{"formula": "orthorhombic Pd6FeMg", "sg": "Cmcm", "xc": "PET-OMat-S (machine-learned potential)", "polycrystalline shear modulus in the Voigt-Reuss-Hill approximation [GPa]": 47.81, "isotropic Young's modulus in the Voigt–Reuss–Hill (VRH) scheme [GPa]": 126.1, "highest zone-center phonon frequency of the computed cell [1/cm]": 262.9, "energy relative to the I4mm ordering [meV per atom]": 8.131, "Poisson's ratio (Voigt–Reuss–Hill average)": 0.319, "longitudinal wave velocity of the polycrystalline aggregate [km s⁻¹]": 4.264}
{"formula": "hexagonal BiAuSr", "sg": "P6_3/mmc", "xc": "PET-OMat-S (machine-learned potential)", "polycrystalline shear modulus in the Voigt-Reuss-Hill approximation [GPa]": 20.64, "isotropic Young's modulus in the Voigt–Reuss–Hill (VRH) scheme [GPa]": 53.32, "single-crystal elastic constant C11 [GPa]": 98.55, "single-crystal elastic constant C12 [GPa]": 51.93, "single-crystal elastic constant C13 [GPa]": 19.04, "single-crystal elastic constant C33 [GPa]": 48.15}
{"formula": "orthorhombic Be2Cd3S5", "sg": "Imm2", "case": "fixed Cd3Be2Se5 cell", "xc": "r²SCAN", "polycrystalline shear modulus in the Voigt-Reuss-Hill approximation [GPa]": 22.81, "isotropic Young's modulus in the Voigt–Reuss–Hill (VRH) scheme [GPa]": 56.59, "Poisson's ratio (Voigt–Reuss–Hill average)": 0.240, "longitudinal wave velocity of the polycrystalline aggregate [km s⁻¹]": 4.290, "transverse wave speed c_T in a polycrystalline solid [km s⁻¹]": 2.508}
{"formula": "rhombohedral Al7P2AsSb4", "sg": "R3m", "xc": "PET-MAD-S 1.6 (machine-learned potential)", "polycrystalline shear modulus in the Voigt-Reuss-Hill approximation [GPa]": 32.89, "isotropic Young's modulus in the Voigt–Reuss–Hill (VRH) scheme [GPa]": 83.37, "single-crystal elastic constant C11 [GPa]": 106.5, "single-crystal elastic constant C12 [GPa]": 37.42, "single-crystal elastic constant C13 [GPa]": 31.51, "single-crystal elastic constant C33 [GPa]": 123.9}